Na2SnSe3 (Cc); r2SCAN+rVV10; largest squared coupling factor of the longitudinal thickness mode: 4.3 %; maximum longitudinal piezoelectric constant e33: 0.31 C m⁻²; largest transverse piezoelectric stress coefficient e31,f of a film clamped in plane: 0.35 C m⁻²; highest thin-film figure of merit for energy harvesting (e31,f²/ε): 1.7 GPa; dh: 13.5 pC/N; maximum thickness-shear electromechanical coupling coefficient k²: 11.7 %
CsIO2F2 (Pca21); r2SCAN+rVV10; largest squared coupling factor of the longitudinal thickness mode: 15.3 %; piezoelectric charge coefficient d33 along the direction of its maximum: 20.6 pC/N; maximum longitudinal piezoelectric constant e33: 0.58 C m⁻²; largest transverse piezoelectric stress coefficient e31,f of a film clamped in plane: 0.24 C m⁻²; largest g33 over all crystal orientations: 351.6 mV m/N; highest thin-film figure of merit for energy harvesting (e31,f²/ε): 1.1 GPa
SrCaIBr3 (Pc); r2SCAN+rVV10; largest squared coupling factor of the longitudinal thickness mode: 3.8 %; piezoelectric charge coefficient d33 along the direction of its maximum: 13.8 pC/N; maximum longitudinal piezoelectric constant e33: 0.36 C m⁻²; largest transverse piezoelectric stress coefficient e31,f of a film clamped in plane: 0.34 C m⁻²; largest g33 over all crystal orientations: 161.2 mV m/N; highest thin-film figure of merit for energy harvesting (e31,f²/ε): 1.3 GPa
wurtzite MgSe (P63mc); r2SCAN; largest squared coupling factor of the longitudinal thickness mode: 4.0 %; piezoelectric charge coefficient d33 along the direction of its maximum: 10.1 pC/N; maximum longitudinal piezoelectric constant e33: 0.45 C m⁻²; largest transverse piezoelectric stress coefficient e31,f of a film clamped in plane: 0.39 C m⁻²; largest g33 over all crystal orientations: 146.0 mV m/N; highest thin-film figure of merit for energy harvesting (e31,f²/ε): 2.4 GPa
Ba3Ga3Si2AsO14 (P321); r2SCAN; largest squared coupling factor of the longitudinal thickness mode: 1.4 %; piezoelectric charge coefficient d33 along the direction of its maximum: 5.3 pC/N; maximum longitudinal piezoelectric constant e33: 0.47 C m⁻²; largest transverse piezoelectric stress coefficient e31,f of a film clamped in plane: 0.69 C m⁻²; largest g33 over all crystal orientations: 56.6 mV m/N; highest thin-film figure of merit for energy harvesting (e31,f²/ε): 5.4 GPa
weberite-type Sm3NbO7 (C2221); r2SCAN; largest squared coupling factor of the longitudinal thickness mode: 0.1 %; piezoelectric charge coefficient d33 along the direction of its maximum: 1.7 pC/N; maximum longitudinal piezoelectric constant e33: 0.25 C m⁻²; largest transverse piezoelectric stress coefficient e31,f of a film clamped in plane: 0.58 C m⁻²; largest g33 over all crystal orientations: 6.7 mV m/N; highest thin-film figure of merit for energy harvesting (e31,f²/ε): 1.0 GPa
SrBe3O4 (P-62c); r2SCAN; largest squared coupling factor of the longitudinal thickness mode: 0.0 %; piezoelectric charge coefficient d33 along the direction of its maximum: 0.4 pC/N; maximum longitudinal piezoelectric constant e33: 0.09 C m⁻²; largest transverse piezoelectric stress coefficient e31,f of a film clamped in plane: 0.11 C m⁻²; largest g33 over all crystal orientations: 5.8 mV m/N; highest thin-film figure of merit for energy harvesting (e31,f²/ε): 0.2 GPa
ordered Hf0.5Ti0.5O2 (Cmm2); r2SCAN; largest squared coupling factor of the longitudinal thickness mode: 11.2 %; piezoelectric charge coefficient d33 along the direction of its maximum: 12.4 pC/N; maximum longitudinal piezoelectric constant e33: 3.27 C m⁻²; largest transverse piezoelectric stress coefficient e31,f of a film clamped in plane: 2.75 C m⁻²; largest g33 over all crystal orientations: 39.2 mV m/N; highest thin-film figure of merit for energy harvesting (e31,f²/ε): 27.4 GPa
SrLaAlO4 (I4mm); r2SCAN; largest squared coupling factor of the longitudinal thickness mode: 5.2 %; piezoelectric charge coefficient d33 along the direction of its maximum: 8.8 pC/N; maximum longitudinal piezoelectric constant e33: 1.51 C m⁻²; largest transverse piezoelectric stress coefficient e31,f of a film clamped in plane: 0.90 C m⁻²; largest g33 over all crystal orientations: 50.2 mV m/N; highest thin-film figure of merit for energy harvesting (e31,f²/ε): 4.6 GPa
K2BiCuCl6 (R3); r2SCAN+rVV10; largest squared coupling factor of the longitudinal thickness mode: 30.8 %; maximum longitudinal piezoelectric constant e33: 0.63 C m⁻²
Pr2O3 (P-4m2); r2SCAN; largest squared coupling factor of the longitudinal thickness mode: 1.5 %; piezoelectric charge coefficient d33 along the direction of its maximum: 9.3 pC/N; maximum longitudinal piezoelectric constant e33: 0.63 C m⁻²; largest transverse piezoelectric stress coefficient e31,f of a film clamped in plane: 1.18 C m⁻²; largest g33 over all crystal orientations: 46.9 mV m/N; highest thin-film figure of merit for energy harvesting (e31,f²/ε): 9.9 GPa
Na5PS4Cl2 (Amm2); r2SCAN+rVV10; largest squared coupling factor of the longitudinal thickness mode: 14.9 %; maximum longitudinal piezoelectric constant e33: 0.56 C m⁻²; largest transverse piezoelectric stress coefficient e31,f of a film clamped in plane: 1.03 C m⁻²; highest thin-film figure of merit for energy harvesting (e31,f²/ε): 12.0 GPa; dh: 6.3 pC/N; minimum principal piezoelectric strain coefficient for a field along the polar axis: -15.8 pC/N
LiAgCl2 (Pmn21); r2SCAN; largest squared coupling factor of the longitudinal thickness mode: 16.4 %; piezoelectric charge coefficient d33 along the direction of its maximum: 64.7 pC/N; maximum longitudinal piezoelectric constant e33: 0.55 C m⁻²; largest g33 over all crystal orientations: 621.5 mV m/N; dh: 5.8 pC/N; largest shear component of the piezoelectric tensor dij: 85.4 pC/N
HoGaO3 (P63cm); r2SCAN; largest squared coupling factor of the longitudinal thickness mode: 0.0 %; piezoelectric charge coefficient d33 along the direction of its maximum: 0.3 pC/N; maximum longitudinal piezoelectric constant e33: 0.08 C m⁻²; largest transverse piezoelectric stress coefficient e31,f of a film clamped in plane: 0.07 C m⁻²; largest g33 over all crystal orientations: 3.4 mV m/N; highest thin-film figure of merit for energy harvesting (e31,f²/ε): 0.0 GPa
NaOH·H2O (Cc); r2SCAN; largest squared coupling factor of the longitudinal thickness mode: 18.0 %; piezoelectric charge coefficient d33 along the direction of its maximum: 52.3 pC/N; maximum longitudinal piezoelectric constant e33: 0.75 C m⁻²; largest transverse piezoelectric stress coefficient e31,f of a film clamped in plane: 1.08 C m⁻²; largest g33 over all crystal orientations: 508.2 mV m/N; highest thin-film figure of merit for energy harvesting (e31,f²/ε): 20.2 GPa
TlIO3 (R3m); r2SCAN; largest squared coupling factor of the longitudinal thickness mode: 42.7 %; piezoelectric charge coefficient d33 along the direction of its maximum: 58.2 pC/N; maximum longitudinal piezoelectric constant e33: 1.73 C m⁻²; largest g33 over all crystal orientations: 309.1 mV m/N; dh: 46.5 pC/N; largest shear component of the piezoelectric tensor dij: 86.2 pC/N
NaBe4TaO7 (F-43m); r2SCAN; largest squared coupling factor of the longitudinal thickness mode: 0.0 %; piezoelectric charge coefficient d33 along the direction of its maximum: 0.3 pC/N; maximum longitudinal piezoelectric constant e33: 0.08 C m⁻²; largest transverse piezoelectric stress coefficient e31,f of a film clamped in plane: 0.07 C m⁻²; largest g33 over all crystal orientations: 2.1 mV m/N; highest thin-film figure of merit for energy harvesting (e31,f²/ε): 0.0 GPa
Na3SbS4 (I-43m); r2SCAN+rVV10; largest squared coupling factor of the longitudinal thickness mode: 25.4 %; maximum longitudinal piezoelectric constant e33: 1.05 C m⁻²; dh: 0.0 pC/N
YBiV2O8 (I-4); r2SCAN; largest squared coupling factor of the longitudinal thickness mode: 0.4 %; piezoelectric charge coefficient d33 along the direction of its maximum: 5.7 pC/N; maximum longitudinal piezoelectric constant e33: 0.56 C m⁻²; largest transverse piezoelectric stress coefficient e31,f of a film clamped in plane: 1.07 C m⁻²; largest g33 over all crystal orientations: 16.5 mV m/N; highest thin-film figure of merit for energy harvesting (e31,f²/ε): 3.4 GPa
NaHoTi2O6 (Pmn21); r2SCAN; largest squared coupling factor of the longitudinal thickness mode: 20.2 %; piezoelectric charge coefficient d33 along the direction of its maximum: 51.1 pC/N; maximum longitudinal piezoelectric constant e33: 5.98 C m⁻²; largest transverse piezoelectric stress coefficient e31,f of a film clamped in plane: 6.78 C m⁻²; largest g33 over all crystal orientations: 53.9 mV m/N; highest thin-film figure of merit for energy harvesting (e31,f²/ε): 54.5 GPa
LiSnBr3 (P63); r2SCAN+rVV10; largest squared coupling factor of the longitudinal thickness mode: 13.8 %; maximum longitudinal piezoelectric constant e33: 1.17 C m⁻²; largest transverse piezoelectric stress coefficient e31,f of a film clamped in plane: 1.26 C m⁻²; highest thin-film figure of merit for energy harvesting (e31,f²/ε): 4.8 GPa; dh: 55.1 pC/N; maximum thickness-shear electromechanical coupling coefficient k²: 8.1 %
TiPN3 (Cc); r2SCAN; largest squared coupling factor of the longitudinal thickness mode: 1.3 %; piezoelectric charge coefficient d33 along the direction of its maximum: 4.5 pC/N; maximum longitudinal piezoelectric constant e33: 0.53 C m⁻²; largest transverse piezoelectric stress coefficient e31,f of a film clamped in plane: 1.07 C m⁻²; largest g33 over all crystal orientations: 37.5 mV m/N; highest thin-film figure of merit for energy harvesting (e31,f²/ε): 10.0 GPa
LiNd3SiSe4S3 (P63); r2SCAN+rVV10; largest squared coupling factor of the longitudinal thickness mode: 23.8 %; maximum longitudinal piezoelectric constant e33: 1.62 C m⁻²; largest transverse piezoelectric stress coefficient e31,f of a film clamped in plane: 2.27 C m⁻²; highest thin-film figure of merit for energy harvesting (e31,f²/ε): 23.6 GPa; dh: 16.2 pC/N; maximum thickness-shear electromechanical coupling coefficient k²: 33.9 %
Cs6HgSe4 (P63mc); r2SCAN+rVV10; largest squared coupling factor of the longitudinal thickness mode: 7.9 %; piezoelectric charge coefficient d33 along the direction of its maximum: 44.6 pC/N; maximum longitudinal piezoelectric constant e33: 0.35 C m⁻²; largest transverse piezoelectric stress coefficient e31,f of a film clamped in plane: 0.40 C m⁻²; largest g33 over all crystal orientations: 468.6 mV m/N; highest thin-film figure of merit for energy harvesting (e31,f²/ε): 2.0 GPa
InO(OH) (Pmn21); r2SCAN; largest squared coupling factor of the longitudinal thickness mode: 5.5 %; piezoelectric charge coefficient d33 along the direction of its maximum: 4.9 pC/N; maximum longitudinal piezoelectric constant e33: 1.09 C m⁻²; largest g33 over all crystal orientations: 51.0 mV m/N; dh: 4.7 pC/N; largest shear component of the piezoelectric tensor dij: 5.7 pC/N
BaCO3 (R3m); r2SCAN; largest squared coupling factor of the longitudinal thickness mode: 14.7 %; piezoelectric charge coefficient d33 along the direction of its maximum: 23.4 pC/N; maximum longitudinal piezoelectric constant e33: 0.60 C m⁻²; largest g33 over all crystal orientations: 334.1 mV m/N; dh: 16.6 pC/N; largest shear component of the piezoelectric tensor dij: 21.4 pC/N
ordered Rb0.5Li0.5F (I-42d); r2SCAN; largest squared coupling factor of the longitudinal thickness mode: 8.6 %; piezoelectric charge coefficient d33 along the direction of its maximum: 26.7 pC/N; maximum longitudinal piezoelectric constant e33: 0.61 C m⁻²; largest transverse piezoelectric stress coefficient e31,f of a film clamped in plane: 1.12 C m⁻²; largest g33 over all crystal orientations: 299.9 mV m/N; highest thin-film figure of merit for energy harvesting (e31,f²/ε): 15.1 GPa
aluminogermanate sodalite Li4Al3Ge3O12Cl; r2SCAN; largest squared coupling factor of the longitudinal thickness mode: 1.1 %; piezoelectric charge coefficient d33 along the direction of its maximum: 2.9 pC/N; maximum longitudinal piezoelectric constant e33: 0.24 C m⁻²; largest transverse piezoelectric stress coefficient e31,f of a film clamped in plane: 0.21 C m⁻²; largest g33 over all crystal orientations: 60.5 mV m/N; highest thin-film figure of merit for energy harvesting (e31,f²/ε): 0.9 GPa
K2TiOF4 (P4mm); r2SCAN+rVV10; largest squared coupling factor of the longitudinal thickness mode: 31.5 %; piezoelectric charge coefficient d33 along the direction of its maximum: 23.3 pC/N; maximum longitudinal piezoelectric constant e33: 2.67 C m⁻²; largest transverse piezoelectric stress coefficient e31,f of a film clamped in plane: 0.49 C m⁻²; largest g33 over all crystal orientations: 121.6 mV m/N; highest thin-film figure of merit for energy harvesting (e31,f²/ε): 3.8 GPa
Li2(BH4)Br (Pna21); r2SCAN; largest squared coupling factor of the longitudinal thickness mode: 1.5 %; maximum longitudinal piezoelectric constant e33: 0.16 C m⁻²; largest transverse piezoelectric stress coefficient e31,f of a film clamped in plane: 0.26 C m⁻²; highest thin-film figure of merit for energy harvesting (e31,f²/ε): 1.1 GPa; minimum principal piezoelectric strain coefficient for a field along the polar axis: -5.7 pC/N; maximum thickness-shear electromechanical coupling coefficient k²: 3.7 %
NaMg2Se2Cl (Cmc21); r2SCAN; largest squared coupling factor of the longitudinal thickness mode: 8.3 %; piezoelectric charge coefficient d33 along the direction of its maximum: 18.2 pC/N; maximum longitudinal piezoelectric constant e33: 0.51 C m⁻²; largest transverse piezoelectric stress coefficient e31,f of a film clamped in plane: 0.48 C m⁻²; largest g33 over all crystal orientations: 261.0 mV m/N; highest thin-film figure of merit for energy harvesting (e31,f²/ε): 3.8 GPa
ordered Na0.5Li0.5Br (Pmc21); r2SCAN; largest squared coupling factor of the longitudinal thickness mode: 15.2 %; maximum longitudinal piezoelectric constant e33: 0.38 C m⁻²